formula & case & functional & harmonic vibrational frequency (intensity-weighted average) [cm^-1] \\
\hline
fully passivated Ge(100)-2×1 with one SH on each dimer atom along one side of the row and one H on each along the other & band of the bend of SH bonded to Ge (2 modes per cell) at the reacting site before the step S-H* + MoO2Cl2 → S-MoO2Cl* + HCl, 1.3 nm² per periodic cell & rev-vdW-DF2 & 704 \\